Simulation summary

NbO$_{2}$Br in Pnma by an independent-particle absorption spectrum (r²SCAN+rVV10, shifted to HSE06's gap) → calculated blueshift of the optical absorption onset from the electronic band gap 0.26 eV, double refraction for 589 nm light 0.077, index of refraction at 589 nm 2.43
GaSe in P-3m1 by an independent-particle absorption spectrum (r²SCAN, shifted to HSE06's gap) → calculated blueshift of the optical absorption onset from the electronic band gap 0.31 eV, double refraction for 589 nm light 0.062, index of refraction at 589 nm 2.95 [observed: GaSe (hexagonal, P-6m2): size of the birefringence 0.34 (approximate); GaSe (phase not stated): refractive index 2.94 (at 589 nm)]